DFT-PBEsol gives R-Nb2O5 in C2/m a hole conductivity effective mass (directional harmonic mean) of 1.964 m_0.
DFT-PBE gives orthorhombic ZrSe₂ (zirconium diselenide) in Pca2₁ a hole conductivity effective mass (directional harmonic mean) of 0.283 m_0.
AM05 gives Pb2SnTiO6 in Amm2 (remark: doubtful) a hole conductivity effective mass (directional harmonic mean) of 0.652 m_0.
DFT-PBEsol predicts that Ba2ZrTiO6 in Pmm2 (at 2 GPa) (remark: doubtful) has a hole conductivity effective mass (directional harmonic mean) of 1.211 m_0.
revPBE+D3(BJ) predicts that monoclinic PbCu₂O₂ in C2/c (under biaxial strain of -2.25% in the (001) plane) (remark: doubtful) has a hole conductivity effective mass (directional harmonic mean) of 1.637 m_0.
mBJ gives trigonal HgPbS₂ in P3m1 (remark: doubtful) a hole conductivity effective mass (directional harmonic mean) of 0.889 m_0.
DFT-PBEsol predicts that monoclinic LaScO₃ (lanthanum scandate) in C2/m has a hole conductivity effective mass (directional harmonic mean) of 1.608 m_0.
PBE+D3(BJ) predicts that monoclinic In₂SeS in Pm (under biaxial strain of +1.2% in the (001) plane) (remark: doubtful: the gap is so narrow that the bands may be inverted) has a hole conductivity effective mass (directional harmonic mean) of 0.107 m_0.